{"formula": "gaseous ReBr5", "case": "name: rhenium pentabromide", "xc": "binary-encounter-Bethe (BEB) theory on Hartree-Fock orbitals with an ωB97M-V threshold", "remark": "not checked against measurements; its ionization threshold is unsure; Hartree-Fock's electronic state may differ from DFT's", "total electron-impact ionization cross section Q_ion(10 eV) [Å²]": 0.313, "total electron-impact ionization cross section Q_ion(12 eV) [Å²]": 1.46, "total electron-impact ionization cross section Q_ion(15 eV) [Å²]": 4.73, "total electron-impact ionization cross section Q_ion(20 eV) [Å²]": 10.8, "total electron-impact ionization cross section Q_ion(30 eV) [Å²]": 18.1, "total electron-impact ionization cross section Q_ion(50 eV) [Å²]": 23.1}
{"formula": "loss of the acac ligand from Al(acac)I2* yielding AlI2* + acac* on the Al/Rh termination of RhAl(110)", "case": "acac: acetylacetonate", "xc": "r2SCAN+rVV10//rev-vdW-DF2", "remark": "this method puts whole depositions too far uphill; an adsorbate has partly split; a pose with a barely broken bond is lower", "ΔE_rxn (species adsorbed separately) [eV]": 1.81}